Calculations on ScFe2 (space group Fd-3m) (transition: Curie) with PBE linear response, mean field yield a T<sub>C</sub>^MFA (linear response) of 901 K.